Calculated properties

Task: estimate the EAM (force field) result for a (110)-oriented surface of TaWMo (space group I4mm, #107) (slab thickness = 11.2 Å).
Answer: surface energy 2.23 J/m2

Task: estimate the MS2 result for a (0001)-oriented surface of beta-WSi₂ (slab thickness = 6.6 Å) (remark: doubtful: it includes the strain energy of another functional's geometry).
Answer: surface energy 2.31 J/m2